Simulation summary

tetragonal lanthanum zinc silicide (LaZnSi) [I41md]
functional: DFT-PBE
atomic volume: 22.6 Å^3/atom